Simulation summary

AuNCO [Cmcm, #63], on the lattice of AgNCO; HSE06+D3 (remark: doubtful: it relaxed to a cell whose proportions differ from the given one's by over 8%); computed smallest valence-to-conduction band gap at the same k-point 2.244 eV
Sr2N2F [C2/c, #15]; DFT (LDA) (remark: doubtful: it includes the strain energy of another functional's geometry); enthalpy of formation -1.85 eV per atom
ordered Na0.5Li0.5AuF4 [C2/m, #12], +2.4% biaxial strain in the (001) plane; evGW@r2SCAN; computed VBM–CBM gap 8.11 eV
LaPt2Ge2 [I4/mmm, #139]; DFT-HSE06 (remark: without LO-TO splitting); top zone-centre optical mode 230 cm^-1
KPd2H [Fd-3m, #227]; DFT-r2SCAN (remark: doubtful); directionally averaged hole effective mass (harmonic mean) 0.645 m_0
Ti2Mo2Ru [I4/mmm, #139]; DFT-HSE06; computed VBM–CBM gap 0.00 eV
LiScPb2O6 [R3, #146]; DFT-PBEsol; computed smallest valence-to-conduction band gap at the same k-point 1.258 eV
ScAgPtZn [F-43m, #216]; DFT-PBEsol; average DOS within approximately ±0.2 eV of the Fermi level 0.490 states/eV per atom; ⟨v_F⟩ 6.519 10⁵ m/s; isotropic shear modulus μ (Hill approximation) 29.25 GPa; polycrystalline Young's modulus (Hill) 81.83 GPa; elastic stiffness c11 148.5 GPa; elastic stiffness c12 127.7 GPa